DFT results

We ran vdW-DF-C09 on WTaSe2Te2 (space group P-6m2) (+0.8% uniaxial strain along [1-100]) and found that its mean density of states in a window of roughly ±0.2 eV centred on EF is 0.544 states/eV per atom.
We ran r²SCAN+rVV10 on tetragonal Sn3CuO4 (space group #99) (at a pressure of 3 GPa) and found that its mean density of states in a window of roughly ±0.2 eV centred on EF is 0.197 states/eV per atom.
When HfTiSi2 (space group R-3m) is calculated with TPSS, the mean density of states in a window of roughly ±0.2 eV centred on EF is 0.243 states/eV per atom and the ⟨vF⟩ is 3.995 10⁵ m/s.
When AlSb (space group P4/mmm) is calculated with r²SCAN (remark: doubtful), the mean density of states in a window of roughly ±0.2 eV centred on EF is 0.443 states/eV per atom and the ⟨vF⟩ is 9.888 10⁵ m/s.
When orthorhombic AgMo (space group #65) (ε_biax = +2% in the (100) plane) is calculated with RPBE, the mean density of states in a window of roughly ±0.2 eV centred on EF is 0.715 states/eV per atom and the ⟨vF⟩ is 5.508 10⁵ m/s.
When TaC (space group P63/mmc) is calculated with RPBE, the mean density of states in a window of roughly ±0.2 eV centred on EF is 0.423 states/eV per atom and the ⟨vF⟩ is 6.248 10⁵ m/s.
When hexagonal TaMoS4 (space group #187) is calculated with PBE, the mean density of states in a window of roughly ±0.2 eV centred on EF is 0.387 states/eV per atom.
We ran r²SCAN on tetragonal AlCa3N3 (space group #123) and found that its mean density of states in a window of roughly ±0.2 eV centred on EF is 0.307 states/eV per atom.
When TiW2ZrSi4 (space group Pmm2) (on the lattice of TiW2TaSi4) is calculated with PBE, the mean density of states in a window of roughly ±0.2 eV centred on EF is 0.503 states/eV per atom.
When hcp Cd (space group P63/mmc) is calculated with PBEsol, the mean density of states in a window of roughly ±0.2 eV centred on EF is 0.222 states/eV per atom and the ⟨vF⟩ is 14.18 10⁵ m/s.
When TiAuCu2 (space group P4/mmm) is calculated with PBEsol, the mean density of states in a window of roughly ±0.2 eV centred on EF is 0.806 states/eV per atom, the ⟨vF⟩ is 2.574 10⁵ m/s, the spin polarization ratio near the Fermi energy is 23.78 % and the largest on-site spin moment is 0.276 Bohr magnetons.
We ran PBEsol on L10 FeNi (space group #123) and found that its mean density of states in a window of roughly ±0.2 eV centred on EF is 0.633 states/eV per atom, its ⟨vF⟩ is 4.644 10⁵ m/s, its spin polarization ratio near the Fermi energy is -29.57 % and its largest on-site spin moment is 2.536 Bohr magnetons. As measured, Fe0.5Ni0.5 (alloy, Fm-3m) has an ordered moment of 2.6 μB (for Fe, neutron diffraction and magnetometry).